Calculated properties

| Compound | Space group | Case | Method | Remark | Result |
|---|---|---|---|---|---|
| hexagonal CdCsBr3 | - | -0.5% uniaxial strain along [0001] | DFT-PBEsol | - | E_strain 0.129 meV per atom; uniaxial stress (+ tensile, − compressive) -0.146 GPa |
| Tl2TaNbO6 | P4/mmm | +1% uniaxial strain along [110] | DFT-PBE | doubtful: it includes the strain energy of another functional's geometry | E_strain -1.001 meV per atom |
| GaAl3O6 | Cm, no. 8 | -1.5% biaxial strain in the (010) plane | PET-MAD-S 1.6 (machine-learned potential) | - | E_strain 5.930 meV per atom; average in-plane stress (tensile positive) -6.620 GPa |
| Ge2STe | Pm | +1% biaxial strain in the (001) plane | MACE-MPA-0 (machine-learned potential) | - | E_strain 1.333 meV per atom; average in-plane stress (tensile positive) 0.815 GPa |
| CoFe7 | C2/m, no. 12 | +3% uniaxial strain along [001] | EAM (force field) | - | E_strain 8.421 meV per atom; uniaxial stress (+ tensile, − compressive) 7.317 GPa |
| NbP | I41md, no. 109 | -1.6% uniaxial strain along [110] | PET-OMAD-S (machine-learned potential) | - | E_strain 4.299 meV per atom; uniaxial stress (+ tensile, − compressive) -5.459 GPa |
| GaCuSSe | Cc, no. 9 | +1.5% biaxial strain in the (001) plane, other dimensions held | DFT-PBE | - | E_strain 4.135 meV per atom; average in-plane stress (tensile positive) 2.048 GPa |
| Ti2CO2 | I-4m2, no. 119 | +3% uniaxial strain along [100], other dimensions held | DFT-PBEsol | - | E_strain 6.897 meV per atom; uniaxial stress (+ tensile, − compressive) 5.924 GPa |
| Si7Ge | P-43m, no. 215 | -2.4% biaxial strain in the (001) plane | GFN1-xTB (tight binding) | - | E_strain 10.91 meV per atom; average in-plane stress (tensile positive) -3.350 GPa |
| CdHg4Te5 | I-4m2 | +1.5% biaxial strain in the (100) plane, other dimensions held | DFT-PBE | - | E_strain 3.731 meV per atom; average in-plane stress (tensile positive) 1.095 GPa |
| α-quartz SiO2 | P3221 | +3% uniaxial strain along [0001], other dimensions held | DFT-PBE | - | E_strain 2.775 meV per atom; uniaxial stress (+ tensile, − compressive) 2.587 GPa |
| Sn2GeSi | R3m, no. 160 | +2.4% uniaxial strain along [11-20], other dimensions held | PET-MAD-S 1.6 (machine-learned potential) | - | E_strain 3.611 meV per atom; uniaxial stress (+ tensile, − compressive) 1.720 GPa |
| Ge9Si | I-4m2, no. 119 | +3.38% shear strain between [001] and [110] | Tersoff (force field) | - | E_strain 5.355 meV per atom; shear stress 2.269 GPa |
| TaScBa2O6 | P4/mmm, no. 123 | +1.5% biaxial strain in the (110) plane, other dimensions held | PET-OMat-S (machine-learned potential) | - | E_strain 6.440 meV per atom; average in-plane stress (tensile positive) 4.589 GPa |
| InGaO3 | R32 | -1.5% biaxial strain in the (10-10) plane | DFT-PBEsol | - | E_strain 4.792 meV per atom; average in-plane stress (tensile positive) -4.328 GPa |
| In7P4As3 | Cm | +1.2% biaxial strain in the (001) plane | DFT-PBEsol | - | E_strain 2.501 meV per atom; average in-plane stress (tensile positive) 1.425 GPa |
| WSe2 | - | ultrathin sheet, +6% uniaxial strain in its plane, at right angles to a shortest lattice vector, other dimensions held | PET-OMAD-S (machine-learned potential) | - | E_strain 39.17 meV per atom; uniaxial stress (tension positive) 6.081 N/m |
| ZrCl4 | P2/c, no. 13 | +1.2% shear strain between [001] and [010] | PBE+D3(BJ) | - | E_strain 0.095 meV per atom; shear stress 0.126 GPa |
| Ti3C2Si MAX phase | - | +1.6% biaxial strain in the (0001) plane | MACE-MPA-0 (machine-learned potential) | - | E_strain 8.497 meV per atom; average in-plane stress (tensile positive) 6.816 GPa |
| ZrTiO4 | Cm | +3% biaxial strain in the (001) plane | PET-OMat-S+D3(BJ) (machine-learned potential) | doubtful | E_strain 15.80 meV per atom; average in-plane stress (tensile positive) 6.222 GPa |
| Mo2SSe2Te | P3m1 | +1.5% biaxial strain in the (0001) plane | DFT (LDA) | - | E_strain 6.281 meV per atom; average in-plane stress (tensile positive) 3.262 GPa |
| LiCuZr4Sb6 | I-42m | -1% uniaxial strain along [110] | vdW-DF-cx | doubtful | E_strain 0.514 meV per atom |
| Ga5P3As2 | R3m, no. 160 | -1.5% biaxial strain in the (0001) plane | PET-MAD-S 1.6 (machine-learned potential) | - | E_strain 5.245 meV per atom; average in-plane stress (tensile positive) -2.687 GPa |
| Hg4SeTe2S | Aem2, no. 39 | -0.75% biaxial strain in the (001) plane | Stillinger-Weber (force field) | - | E_strain 0.599 meV per atom; average in-plane stress (tensile positive) -0.430 GPa |